First-principles data

1. MoWO₆ (Pmm2): PET-OMat-S (machine-learned potential) relative energy taking the Pmma atomic ordering with 67% unlike-species pairs as zero -8.384 meV/atom